crystal & space group & system & theory & remark & lowest ω_opt(Γ) (< 0 if imaginary) [1/cm] \\
\hline
Li3PO4 & Pnma & +2% biaxial strain in the (010) plane & r²SCAN & - & 88.98 \\
TiVS2Se2 & P-3m1 & - & rVV10 & - & 34.37 \\
trigonal VCrMo2C2N2 & P-3m1 & - & MACE-MPA-0 (machine-learned potential) & - & 62.74 \\
TiInF6 & R-3m & - & PBEsol & - & -102.6 \\
triclinic Cd2Pb2SbPAs2 & P1 & - & PET-OMAD-S (machine-learned potential) & - & 23.86 \\
cubic calcium zinc oxide (Ca3ZnO) & Pm-3m & - & AM05 & - & 123.0 \\
tetragonal lithium uranium oxide (Li4UO5) & I4/m & +2.25% (001) biaxial strain & MACE-MPA-0 (machine-learned potential) & - & 106.0 \\
tetragonal TiAu2In intermetallic & P4/mmm & - & HSE06 & - & 59.64 \\
orthorhombic Sb2GaPAs2 & Imm2 & - & r²SCAN & doubtful: it relaxed to a cell whose proportions differ from the given one's by over 8% & 55.92 \\
rhombohedral Mg4CdS3Se2 & R3m & - & PET-MAD-S 1.6 (machine-learned potential) & - & 60.31 \\
Mn4Ni3Al & Immm & - & MACE-MPA-0 (machine-learned potential) & doubtful: it relaxed to a cell whose proportions differ from the given one's by over 8% & 99.40 \\
trigonal TiTa2W6 intermetallic & P-31m & - & SevenNet-0 (machine-learned potential) & - & 52.29 \\
monoclinic C5H8N4O4 & Cc & - & SevenNet-0+D3(BJ) (machine-learned potential) & - & 65.92 \\
BaAl2PbO6 & R-3 & - & N12 & - & 71.89 \\
Sc2InO & R-3m & - & PBEsol & - & 101.7 \\
triclinic PdS2Br6 & P-1 & - & rVV10 & - & 47.10 \\